| formula | space group | system | method | remark | result |
|---|---|---|---|---|---|
| P42/nmc-phase Hf₀.₅Zr₀.₅O₂ (tetragonal) | - | clamped to the polar phase's (111) plane at +1% biaxial strain, in its own lowest orientation, one quasi-random Hf16Zr16O64 cell | LDA | the same calculation in r2SCAN+rVV10 missed its lab check; functionals disagree widely | mean static relative permittivity at constant strain 51.6; static κ normal to the film at fixed strain, fourfold axis about 55° off the film normal 39.2; lowest principal static dielectric constant at constant strain 18.7; intermediate principal static dielectric constant at constant strain 54.3; maximum principal value of the clamped static dielectric tensor (constant strain) 81.8 |
| Si_2O≡Si dangling bond near the interface in Si(001)/SiO₂/HfO₂ | - | 0.6 Å into the Si from interface 1, the upper (001) face of Si against SiO2, total charge 0, reaction: Si• + HCl → Si-Cl + H | RPBE | one path at one site in one model; the released atom ends up bonded, not free; not checked against measurements | forward activation energy 0.44 eV |
| W | Im-3m | Mn on W's site at the top of the slip by 1/2[11-1] on (112) | r2SCAN | - | Bader charge on Mn at the site closest to the fault plane 0.28 e; nearest-neighbor distance of Mn on the site nearest the fault plane 2.675 Å; QTAIM charge of Mn at a site remote from the fault 0.36 e; nearest-neighbor distance of Mn far from the fault 2.744 Å; defect relaxation volume away from the fault, in the bulk-like region -2.2 Å³ |
| adsorbed CH₃CH(CH₃)CH₂CH(CH₃)CH₃ on Ru(101̄5) | - | - | rev-vdW-DF2 | - | ΔZPVE on adsorption -0.06 eV; net QTAIM charge on the adsorbate 0.04 e; ΔΦ (after minus before adsorption) at one adsorbate per 1.35 nm² -0.97 eV; highest unscaled harmonic adsorbate frequency ω_max 3013 1/cm |